## Zn3Ga2Se6 (C2)
DFT-r2SCAN results
V/N: 24 A^3/atom